formula	case	functional	remark	result
Mg solutes at the symmetric Σ11 (113)[1-10] tilt boundary in fcc Cu	substitutional at Cu site, 3.14 solute atoms/nm²	LAK + Landauer transport	the same calculation in r2SCAN missed its lab check on pure metals' clean boundaries; may not be converged	specific resistance added to the clean boundary's 0.0274 fΩ m²; specific resistance 0.0945 fΩ m²; mean electron reflection probability 9.65 %; Landauer conductance per area 1.022 ×10¹⁵ S/m²
interstitial N at the 52.2° Σ75 asymmetric GB in bcc Mo with (3 -4 0)/(2 -11 10) planes	site 1 of 147, sorted from most to least stable with an ML potential, 0.67 solute atoms nm⁻²	LAK + Landauer transport	the same calculation in r2SCAN missed its lab check on pure metals' clean boundaries	specific resistance added to the clean boundary's 0.024 fΩ m²; specific resistance 1.02 fΩ m²; mean electron reflection probability (incident from the (3 -4 0) grain) 54.1 %; mean electron reflection probability (incident from the (2 -11 10) grain) 53.4 %; Landauer conductance per area 0.5257 ×10¹⁵ S/m²
N at the Σ7 (21-30)[0001] symmetric tilt grain boundary in hcp Ru	interstitial, 1.64 solute atoms per nm²	LAK + Landauer transport	the same calculation in r2SCAN missed its lab check on pure metals' clean boundaries; may not be converged	specific resistance added to the clean boundary's 0.098 fΩ m²; specific resistance 0.677 fΩ m²; mean electron reflection probability 49.9 %; Landauer conductance per area 0.7365 ×10¹⁵ S/m²